Computed values

otherwise clean GaAs(111)A-2×2, reaction H* → H(g) (desorption of a radical) at a surface Ga atom, a neighbouring As bears nothing, 1.66 nm² cell by HSE06-D3(BJ)//r2SCAN+rVV10 (remark: not checked against measurements) => energy cost of desorption 1.53 eV